Crystal; Space group; Functional; Remark; Result
ScPdGa intermetallic; #62; PBEsol; -; "density of states within about 0.4 eV of the Fermi level 0.542 states/eV per atom; shear modulus (Hill average) 37.39 GPa; Young's modulus (Hill average) 101.4 GPa; Poisson's ratio (Hill average) 0.357; longitudinal speed of sound in a polycrystal 4.809 km/s; transverse speed of sound in a polycrystal 2.270 km/s"
Sc4Au4Te7Se; R3m; r²SCANh; doubtful; calculated smallest direct gap 0.864 eV